{"formula": "orthorhombic TiCrSi2", "sg": "Imm2", "xc": "DFT (PBE)", "electronic DOS in a window of about ±0.2 eV centered on the Fermi energy [states/eV per atom]": 0.528, "Fermi-surface average of v_F [10⁵ m/s]": 3.321}
{"formula": "trigonal Co2Pd(11-20) surface", "sg": "P-3m1", "case": "5.1 Å thin film", "xc": "DFT (PBE)", "electronic DOS in a window of about ±0.2 eV centered on the Fermi energy [states/eV per atom]": 0.961, "spin polarization near E_F [%]": -73.13, "largest atomic spin magnetic moment [μ_B]": 1.913}
{"formula": "rhombohedral Mn4Cu(10-11) surface", "sg": "R-3m", "case": "8.5 Å thin film", "xc": "DFT (PBE)", "remark": "doubtful", "electronic DOS in a window of about ±0.2 eV centered on the Fermi energy [states/eV per atom]": 1.245}
{"formula": "In2AlP2Sb", "sg": "P-3m1", "xc": "DFT (PBEsol)", "electronic DOS in a window of about ±0.2 eV centered on the Fermi energy [states/eV per atom]": 0.365, "Voigt–Reuss–Hill shear modulus [GPa]": 29.22, "aggregate Young's modulus Y (VRH) [GPa]": 77.62, "C11 [GPa]": 117.7, "C12 [GPa]": 59.22, "C13 [GPa]": 53.75}
{"formula": "orthorhombic Ti3CN2(001) surface", "sg": "Immm", "case": "13.5 Å thin film", "xc": "DFT (PBEsol)", "electronic DOS in a window of about ±0.2 eV centered on the Fermi energy [states/eV per atom]": 0.388}
{"formula": "monoclinic Ag2CuSn(010) surface", "sg": "P21/m", "case": "6.8 Å thin film", "xc": "DFT (PBEsol)", "remark": "doubtful: the k-mesh, or the interpolation on it, may be too coarse", "electronic DOS in a window of about ±0.2 eV centered on the Fermi energy [states/eV per atom]": 0.358}
{"formula": "orthorhombic Co2NiSi6(100) surface", "sg": "Immm", "case": "3.8 Å thin film", "xc": "DFT (PBE)", "electronic DOS in a window of about ±0.2 eV centered on the Fermi energy [states/eV per atom]": 0.525}
{"formula": "SnPb2CGe2", "sg": "I-4m2", "case": "(100) surface, 4.2 Å film", "xc": "DFT (PBE)", "remark": "doubtful", "electronic DOS in a window of about ±0.2 eV centered on the Fermi energy [states/eV per atom]": 0.079}
{"formula": "tetragonal HfVNiSi2", "sg": "I-4m2", "xc": "RPBE", "electronic DOS in a window of about ±0.2 eV centered on the Fermi energy [states/eV per atom]": 0.925}
{"formula": "GaPb2Sn2", "sg": "P2/c", "case": "(100) surface, 6.1 Å film", "xc": "DFT-LDA", "remark": "doubtful", "electronic DOS in a window of about ±0.2 eV centered on the Fermi energy [states/eV per atom]": 0.305}
{"formula": "auricupride (AuCu3)", "xc": "DFT (PBE)", "electronic DOS in a window of about ±0.2 eV centered on the Fermi energy [states/eV per atom]": 0.293, "Fermi-surface average of v_F [10⁵ m/s]": 8.523}
{"formula": "Co2GaAl2", "sg": "P3m1", "case": "(11-20) surface, 8.0 Å film", "xc": "DFT (PBEsol)", "electronic DOS in a window of about ±0.2 eV centered on the Fermi energy [states/eV per atom]": 0.871}
{"formula": "tetragonal Hf2Pd(110) surface", "sg": "I4/mmm", "case": "6.9 Å thin film", "xc": "DFT (PBE)", "electronic DOS in a window of about ±0.2 eV centered on the Fermi energy [states/eV per atom]": 1.142}
{"formula": "HfFeGe", "sg": "P-62m", "case": "(10-10) surface, 5.6 Å film", "xc": "DFT (PBEsol)", "electronic DOS in a window of about ±0.2 eV centered on the Fermi energy [states/eV per atom]": 0.742, "spin polarization near E_F [%]": -38.38}
{"formula": "orthorhombic Ta2NbCN2(010) surface", "sg": "Amm2", "case": "18.5 Å thin film", "xc": "DFT (PBE)", "electronic DOS in a window of about ±0.2 eV centered on the Fermi energy [states/eV per atom]": 0.382}
{"formula": "orthorhombic SnPbGe2(100) surface", "sg": "Pmn21", "case": "8.8 Å thin film", "xc": "rev-vdW-DF2", "remark": "doubtful", "electronic DOS in a window of about ±0.2 eV centered on the Fermi energy [states/eV per atom]": 0.170}
{"formula": "α-Fe", "xc": "DFT (PBEsol)", "electronic DOS in a window of about ±0.2 eV centered on the Fermi energy [states/eV per atom]": 0.940, "Fermi-surface average of v_F [10⁵ m/s]": 4.143, "spin polarization near E_F [%]": 46.45, "largest atomic spin magnetic moment [μ_B]": 2.122, "experiment": "ordered moment = 2.22 μB (bcc, for Fe, polarised neutron diffraction)"}
{"formula": "rhombohedral MgSiTe3", "sg": "R3m", "case": "sheet, 3-layer-thick film", "xc": "rVV10", "electronic DOS in a window of about ±0.2 eV centered on the Fermi energy [states/eV per atom]": 0.483}
{"formula": "monoclinic Nb2WMoS8", "sg": "Cm", "case": "sheet, 1 layer thick", "xc": "vdW-DF2", "electronic DOS in a window of about ±0.2 eV centered on the Fermi energy [states/eV per atom]": 0.510}
{"formula": "monoclinic NbMnGe4", "sg": "C2/m", "xc": "DFT (PBE)", "electronic DOS in a window of about ±0.2 eV centered on the Fermi energy [states/eV per atom]": 0.466, "spin polarization near E_F [%]": 10.19, "largest atomic spin magnetic moment [μ_B]": 1.932}
{"formula": "monoclinic WMoSi4(100) surface", "sg": "C2/m", "case": "11.7 Å thin film", "xc": "DFT-LDA", "electronic DOS in a window of about ±0.2 eV centered on the Fermi energy [states/eV per atom]": 0.402}
{"formula": "monoclinic HfSnS4", "sg": "C2/m", "xc": "DFT-LDA", "electronic DOS in a window of about ±0.2 eV centered on the Fermi energy [states/eV per atom]": 0.108}
{"formula": "PdNiGeSi", "sg": "P21/m", "xc": "DFT (PBE)", "electronic DOS in a window of about ±0.2 eV centered on the Fermi energy [states/eV per atom]": 0.366}
{"formula": "Ru", "case": "(001) film, approximately 10 Å thick, with Cu on the outermost Ru sites", "xc": "DFT (PBE)", "electronic DOS in a window of about ±0.2 eV centered on the Fermi energy [states/eV per atom]": 1.367}
{"formula": "hcp Pd", "sg": "P63/mmc", "case": "(10-10) surface, 9.4 Å film", "xc": "revPBE", "electronic DOS in a window of about ±0.2 eV centered on the Fermi energy [states/eV per atom]": 1.649}
{"formula": "tetragonal CuSnO2", "sg": "P4mm", "case": "sheet, 2-layer-thick film", "xc": "DFT (PBE)", "remark": "doubtful", "electronic DOS in a window of about ±0.2 eV centered on the Fermi energy [states/eV per atom]": 0.361}
{"formula": "SrPd2Ge2", "sg": "I4/mmm", "case": "(100) surface, 8.7 Å film", "xc": "r2SCAN meta-GGA", "electronic DOS in a window of about ±0.2 eV centered on the Fermi energy [states/eV per atom]": 0.541}
{"formula": "monoclinic HfZrSe2Te2", "sg": "Pm", "case": "sheet, 1 layer thick", "xc": "DFT (PBE)", "electronic DOS in a window of about ±0.2 eV centered on the Fermi energy [states/eV per atom]": 0.210}
{"formula": "orthorhombic CoNiGeSi", "sg": "Pmc21", "xc": "DFT (PBEsol)", "electronic DOS in a window of about ±0.2 eV centered on the Fermi energy [states/eV per atom]": 0.336}
{"formula": "hexagonal Lu(0001) surface", "sg": "P63/mmc", "case": "10.7 Å thin film", "xc": "PBEsol+SOC", "electronic DOS in a window of about ±0.2 eV centered on the Fermi energy [states/eV per atom]": 2.062}
{"formula": "monoclinic PtNiGeSi(100) surface", "sg": "P21", "case": "9.7 Å thin film", "xc": "DFT (PBE)", "electronic DOS in a window of about ±0.2 eV centered on the Fermi energy [states/eV per atom]": 0.464}
{"formula": "PtCoO2", "sg": "R-3m", "case": "(11-20) surface, 7.0 Å film", "xc": "DFT (PBEsol)", "electronic DOS in a window of about ±0.2 eV centered on the Fermi energy [states/eV per atom]": 0.530, "spin polarization near E_F [%]": -28.57, "largest atomic spin magnetic moment [μ_B]": 1.530}